Simulation summary

Sr4Zn3Si (Pmm2), Ga substituting for Zn (site 1 of 3), 1 in 12 by SCAN+rVV10 → N(E) within ~0.4 eV of EF 0.698 states/eV per atom
YBiSb4O8BrCl (I4mm) by TPSS → V/N 16.3 Å³/atom
Mg2Cd2Se3Te (C2), Ga substituting for Cd, 1 in 8 by DFT-HSE06 → computed largest energy gap near the Fermi level 1.810 eV, computed E_gap (HOMO-LUMO) 0.000 eV
Cs₂AgNbSe₄ (C2/c), I dopant on a Se site, 1 of 16 replaced by PET-OMat-S (machine-learned potential) → energy of substitution 0.44 eV
Zr5VRu4 (P4/mmm), (101) surface, 12.7 Å film by DFT-PBEsol → N(E) within ~0.2 eV of EF 0.663 states/eV per atom, maximum local spin moment 0.774 Bohr magnetons
Ba₂RuRhGe₂ (P-4m2) by vdW-DF2 → N(E) within ~0.4 eV of EF 0.582 states/eV per atom
V (Pm-3n) by DFT-HSE06 → N(E) within ~0.4 eV of EF 0.793 states/eV per atom
BaSr₃Pd₄Te₄ (C2) by DFT-HSE06 → energy relative to the composition-weighted average of BaPdTe and SrPdTe in their I41md forms 4.492 meV per atom
SiGeO₄ (I-4) by DFT-HSE06 → median optical transition energy 14.25 eV, energy relative to the composition-weighted average of SiO₂ and GeO₂ in their I-42d forms 9.938 meV per atom
ScBiFe₂O₆ (Amm2), neutral Sc on the Fe site, 30 atoms per supercell by DSH (remark: not the ground state) → computed largest energy gap near the Fermi level 4.396 eV, computed E_gap (HOMO-LUMO) 4.396 eV, net μ_spin per cell 25 Bohr magnetons, maximum local spin moment 4.208 Bohr magnetons
rhodium tribromide (C2/m), ultrathin sheet, thickness of 3 layers by rVV10 → IP 6.13 eV
Ga7Te10 (R32), Al substituting for Te (site 1 of 5), 1 in 20 by DFT-PBEsol → unit cell dimension a 14.19 Å, unit-cell edge length c 17.43 Å, average distance from the impurity site to the 3 nearest atoms 2.533 Å, relative change in mean atomic volume -3.152 %
Rb₂AgCl₇ (C2/m) by DFT-PBEsol → directionally averaged hole effective mass (harmonic mean) 2.042 m_0, G_Hill 4.60 GPa, polycrystalline Young's modulus (Hill) 12.24 GPa, ν_VRH 0.330, polycrystalline longitudinal sound velocity 2.463 km/s
SnSSe, neutral S on the Se site in a sheet, 24-atom cell, μi = μi(pure element) by DFT-r2SCAN → formation enthalpy -0.13 eV
TiCo (Cmcm), (001) surface, 4.0 Å thick film by MEAM (force field) → γ_surf 2.33 J/m^2
Ag₅Cu₂Au (Pmm2) by DFT-PBEsol → formation enthalpy 0.02 eV per atom
ScHf₂NiCu₂Al₃ (Amm2) by MACE-MPA-0 (machine-learned potential) → V/N 16.3 Å³/atom
Ba₂SrRuO₆ (R-3), Cl dopant on an O site, 1 of 24 replaced by DFT-PBEsol (remark: not the ground state) → N(E) within ~0.4 eV of EF 0.372 states/eV per atom, DOS spin polarization near EF 76.23 %, net μ_spin per cell 8.995 Bohr magnetons, maximum local spin moment 1.270 Bohr magnetons
Sn₂ZnO₃ (Pmn2₁), neutral O monovacancy (next to 2 Sn and 1 Zn), 24 atoms per supercell by PBE0 → computed largest energy gap near the Fermi level 2.013 eV, computed E_gap (HOMO-LUMO) 2.013 eV
CaNi₄Sn₆ (I-42m) by DFT-PBEsol → V/N 19.1 Å³/atom
wolframite-type nickel(II) molybdate, Re dopant on a Ni site, 1 of 4 replaced by DFT-PBEsol (remark: not the ground state; doubtful) → energy of substitution -0.33 eV
UPS (P4/nmm), Sb dopant on a S site, 12.5% Sb-doped by DFT-HSE06 → net μ_spin per cell 16.61 Bohr magnetons, maximum local spin moment 1.902 Bohr magnetons
cobalt metal (P6/mmm), (0001) surface, 3.2 Å thick film by PBEsol+SOC → N(E) within ~0.2 eV of EF 1.740 states/eV per atom, maximum local spin moment 1.957 Bohr magnetons, maximum absolute local orbital moment 0.116 Bohr magnetons
YAsS₄ (P-1), ultrathin sheet, number of layers: 1 by HSE12 → CBM depth below vacuum 4.45 eV